Simulation summary

When an H atom (neighbours Zn at 1.78 Å (which has 4 O), Zn at 1.84 Å (4 O); nearest O at 2.36 and 2.58 Å) with the most spin in its sphere at an O vacancy holding two H (charge +1; as two H on metals; the missing O was bonded to 2 In, 1 Ga and 1 Zn; nearest metals Ga at 2.1 Å, In at 2.2 Å, Zn at 2.3 Å, In at 2.5 Å and Zn at 3.2 Å) in amorphous-phase InGaZnO4 is calculated with HSE06 on r²SCAN geometries (remark: a learned potential made the glass; the structure isn't a minimum in HSE06; this form is never the stable one in HSE06), the isotropic ¹H hyperfine coupling is 849 MHz, the principal ¹H hyperfine value (smallest in size) is 847 MHz, the principal ¹H hyperfine value (middle in size) is 850 MHz and the principal ¹H hyperfine value (largest in size) is 851 MHz.